Simulation summary

triclinic CaGe2O5, +2% equibiaxial strain in (010); DFT-HSE06; calculated Eg^dir: 4.304 eV; strain energy: 7.563 meV/atom; avg. in-plane stress (+ = tension): 5.497 GPa
monoclinic Rb2BaCd2S4 (rubidium barium cadmium sulfide) (No. 12), in the unit cell of Cs2BaCd2S4; DD-r²SCANH; calculated Eg^dir: 3.520 eV
triclinic C7H8O2Te (No. 2), under 1 GPa; HSE06+D3(BJ); calculated Eg^dir: 2.679 eV
monoclinic Rb6GaBAs4 (No. 5); M08-SO; calculated Eg^dir: 2.958 eV
monoclinic BiAs7S12 (No. 6), ε_biax = +1.6% in the (010) plane, all other strains zero; r²SCAN+D3(BJ); calculated Eg^dir: 1.180 eV
trigonal LaLuAl2O6 (lanthanum lutetium aluminum oxide) (No. 164), under 5 GPa; DD-RSH-CAM; calculated Eg^dir: 6.955 eV
monoclinic CsUO3Br (No. 11), uniaxially strained by +3% along [010]; DD-r²SCANH; calculated Eg^dir: 4.902 eV
monoclinic K4TlInCl6 (potassium thallium indium chloride) (No. 12); GLLB-SC; calculated Eg^dir: 5.706 eV